r2SCAN meta-GGA run on Ru7TaTi6 (space group R-3, no. 148), (13-41) facet finished: surface energy = 3.05 J m⁻²
r2SCAN meta-GGA run on BeNa3P3Zn2 (space group Cmcm, no. 63), (001) facet (remark: may be polar) finished: surface energy = 1.00 J m⁻²
r2SCAN meta-GGA run on Nd7O24Sc8Th (space group Pm, no. 6), (101) facet finished: surface energy = 1.30 J m⁻²
r2SCAN+rVV10 run on In4SbAs3 (space group Pmn21), (110) surface finished: surface energy = 0.58 J m⁻²
r2SCAN meta-GGA run on Rb2Sc6S9 (space group P-31m), (0001) surface finished: surface energy = 0.32 J m⁻²
r2SCAN+rVV10 run on As2S9 (space group I213), (301) surface (remark: perhaps lowered by a distortion) finished: surface energy = 0.09 J m⁻²
r2SCAN meta-GGA run on Co2NiPt3 (space group P2_1/m, no. 11), (001) facet finished: surface energy = 1.74 J m⁻²
r2SCAN meta-GGA run on Ba3O12Sc2W2 (space group Pn-3m, no. 224), (110) facet finished: surface energy = 1.33 J m⁻²
r2SCAN meta-GGA run on Cu7Pt (space group Fm-3m, no. 225), (100) facet finished: surface energy = 1.80 J m⁻²
r2SCAN meta-GGA run on V6TcRu (space group I4/mmm), (110) surface finished: surface energy = 3.41 J m⁻²
r2SCAN meta-GGA run on Cu4P11Si (space group P-4, no. 81), (112) facet finished: surface energy = 0.78 J m⁻²
r2SCAN+rVV10 run on GaInNa2Te4 (space group I-42m, no. 121), (110) facet finished: surface energy = 0.28 J m⁻²
r2SCAN meta-GGA run on Zr36Ni11N12I (space group Pmm2), (010) surface, no spin finished: surface energy = 2.00 J m⁻²
DFT-LDA run on Ni8P (space group Cmmm), (010) surface finished: surface energy = 2.24 J m⁻²
DFT (PBEsol) run on Ba3SrGe2 (space group P21/m), (011) surface finished: surface energy = 0.54 J m⁻²
r2SCAN meta-GGA run on Th2N2H (space group P-3m1), (0001) surface finished: surface energy = 0.34 J m⁻²
DFT (PBEsol) run on MoN3TiV (space group R3, no. 146), (01-12) facet finished: surface energy = 3.13 J m⁻²
r2SCAN meta-GGA run on Al7Fe6 (space group R-3m, no. 166), (11-20) facet finished: surface energy = 1.78 J m⁻²
r2SCAN meta-GGA run on CuZr2N3 (space group P63/mmc), (0001) surface (remark: may be polar) finished: surface energy = 1.70 J m⁻²
r2SCAN meta-GGA run on Ca3ScAlSiS8 (space group P21/m), (111) surface (remark: may be polar) finished: surface energy = 0.70 J m⁻²
r2SCAN+rVV10 run on Cs2O10Sr2Ta3 (space group I4/mmm, no. 139), (001) facet finished: surface energy = 0.13 J m⁻²
r2SCAN meta-GGA run on GaIn3O6 (space group R-3, no. 148), (21-31) facet (remark: may be polar) finished: surface energy = 1.25 J m⁻²
r2SCAN+rVV10 run on Sb18IF53 (space group P1), (100) surface finished: surface energy = 0.34 J m⁻²
r2SCAN meta-GGA run on cubic K2O3Sn2, (310) facet (remark: may be polar) finished: surface energy = 0.57 J m⁻²
r2SCAN meta-GGA run on AlCaLiN2 (space group P2/m, no. 10), (101) facet finished: surface energy = 0.99 J m⁻²
r2SCAN meta-GGA run on FeRh3 (space group Pm-3m), (221) surface finished: surface energy = 2.35 J m⁻²
r2SCAN meta-GGA run on As12Ga23P11Si2 (space group P3m1, no. 156), (01-13) facet (remark: may be polar) finished: surface energy = 0.89 J m⁻²
r2SCAN+rVV10 run on Na7Mg8CdOF23 (space group Pm), (10-1) surface finished: surface energy = 0.91 J m⁻²
r2SCAN meta-GGA run on Ni3P (space group I-4), (001) surface, no spin finished: surface energy = 1.92 J m⁻²
r2SCAN meta-GGA run on Ge7In7LiO28S (space group P1, no. 1), (01-1) facet (remark: perhaps lowered by a distortion) finished: surface energy = 1.12 J m⁻²
r2SCAN meta-GGA run on Ge2Nb2Ru3 (space group R3m, no. 160), (11-20) facet finished: surface energy = 2.22 J m⁻²
r2SCAN meta-GGA run on FeSi2Ti (space group Pbam, no. 55), (001) facet finished: surface energy = 2.02 J m⁻²